We ran transition-state theory on optB88-vdW//r2SCAN+rVV10 on the reaction Ru(C6H6)(chd) → C12H13Ru* + H* (by C-H scission; Ru(C6H6)(chd) = (benzene)(1,3-cyclohexadiene)ruthenium) on clean molybdenum (110) surface (lateral cell area 1.12 nm², under 10 Pa of gas) (remark: r2SCAN+rVV10 missed its lab check on sticking probabilities) and found that its common logarithm of the rate coefficient for the reverse process (per second) at 250 °C is -2.0 and its log10 γ (γ = reaction probability per collision) at 250 °C is 0.0.